Calculated properties

Within r2SCAN+rVV10, an unsupported (101) nanosheet comprising 6 cationic layers of t-HfO$_2$ (P42/nmc) (indexed on a 3.6 × 3.6 × 5.2 Å cell, bare, doped with 1 N for O and 1 F for O per 45 Å² cell, dopants in the outermost cation layer) (remark: this method missed its lab check; the doped film is only metastable; the doped film is only metastable with the dopants in the middle) is found to have an E$_{seg}$ relative to the film center (negative favors segregation) of -0.931 eV per N.